First-principles data

Formula & Symmetry & System & Method & Remark & Result & expt. \\
\hline
CdNa₂Se₄Si & I4̄ & - & r2SCAN & - & formation energy -0.9 eV per atom & - \\
Co₂Ir(112̄0) slab & P6̄m2 & 3.9 Å film & HSE06 & not the ground state; doubtful: the run may have ended in a false, metastable or unconverged electronic or spin state & spin polarisation near the Fermi level 31.05 %; largest spin moment on one atom 2.305 μB & - \\
Co₂Ga₂Sr & P4/nmm & - & OFR2 & doubtful: it includes the strain energy of another functional's geometry & formation energy -0.2 eV per atom & - \\
Ti3Pd2 & P4/mmm & (101) surface, 11.2 Å film & rMS-RPBEl & doubtful & work function 3.9 eV & - \\
GaNi₂P & - & film with its surfaces parallel to the (010) planes, about 8 Å thick (on the ordered crystal's own axes), with As for the outermost P & LDA & - & density of states within about 0.2 eV of the Fermi level 0.520 states/eV per atom & - \\
BiO₃Y & R3̄ & - & WC & - & volume 15 Å³ per atom & - \\
γ′-AlPt₃ & - & - & r2SCAN & - & density of states within about 0.4 eV of the Fermi level 0.572 states/eV per atom; shear modulus (Hill average) 101.2 GPa; Young's modulus (Hill average) 267.3 GPa; elastic constant C11 350.4 GPa; elastic constant C12 196.4 GPa; elastic constant C44 121.6 GPa & - \\
AgAu₂Zn₄ & R3̄m & - & MACE-MPA-0 (machine-learned potential) & - & lowest optical phonon at the zone centre (negative if imaginary) 31.93 cm⁻¹ & - \\
CuLa₃ & Pnma & strontium-for-lanthanum substitution (Sr_La) (15-fold site), 1 in 24 & WC & doubtful: it includes the strain energy of another functional's geometry & substitution energy 0.2 eV & - \\
C₁₂Ca & P6/mmm & isolated sheet, 1 layer & HSE06+D3(BJ) & - & calculated band gap 0.0 eV & bulk C12Ca (simple cubic): band gap 0 eV (a metal, no gap) \\
ScSbTe & I4/mmm & (100) surface, 6.2 Å film & r²SCAN+D3(BJ) & - & surface energy 0.9 J/m² & - \\
CaCuP2 & Cmcm & (001) surface, 12.8 Å film & HSE06 & doubtful: the cells may differ in a second way, such as a distortion that only some of them made, so their differences needn't come from the stated change & density of states within about 0.2 eV of the Fermi level 0.126 states/eV per atom & - \\
Al₅CdGa₅O₁₆ & Cm & - & r2SCAN & - & lattice constant a 10.09 Å; lattice constant b 5.836 Å; lattice constant c 9.855 Å; β of the conventional cell 109.8 ° & - \\
OsRuTe₄(110) slab & P2/m & 12.8 Å film & PBEsol & - & surface energy 0.9 J/m² & - \\
Fe₃IrSi₄Sr₄ & P4̄m2 & - & r2SCAN & - & density of states within about 0.4 eV of the Fermi level 0.703 states/eV per atom & - \\
Sb₂Zn(001) slab & P2₁/c & 12.9 Å film & PBEsol & doubtful: this method may have relaxed the cell to another structure than the given one & electron affinity 4.3 eV & - \\
Hf2TiSe6 & - & neutral Ti vacancy in a sheet, 36-atom cell & r2SCAN & - & height between the outermost atoms 3.155 Å; mean outward shift of the defect site's first shell of neighbours 0.142 Å; largest shift of a host atom 0.154 Å & - \\
Ag6SnSb & P4/mmm & - & TPSS & - & density of states within about 0.4 eV of the Fermi level 0.289 states/eV per atom & - \\
BaCaPb & Pnma & tin-for-lead substitution (Sn_Pb), 1 in 8 & HSE06 & - & calculated widest gap near the Fermi level 0.738 eV; calculated gap between filled and empty levels 0.738 eV & - \\
Pt6Ag5 & C2/m & (100) surface, 7.4 Å film & r2SCAN & - & surface energy 1.8 J/m² & - \\
Sc2Cu2Zn3 & C2/m & - & PET-OMat-S (machine-learned potential) & without LO-TO splitting & highest zone-center phonon frequency 232 cm⁻¹ & - \\
Rb3OI & P63/mmc & neutral Rb vacancy, 30-atom cell & DD-r²SCANH & - & calculated gap between filled and empty levels 2.505 eV; net spin moment of the cell 1 μB; largest spin moment on one atom 0.392 μB & - \\
indium(III) chloride (InCl₃) & - & isolated sheet & BLYP+D3 & - & mean in-plane Young's modulus of the sheet 17.96 N/m & - \\
beta-As2Te3 & R-3m & sheet, 3 layers & rVV10 & - & calculated band gap 0.3 eV & bulk As2Te3 (C2/m): band gap 1.0 eV (298 K) \\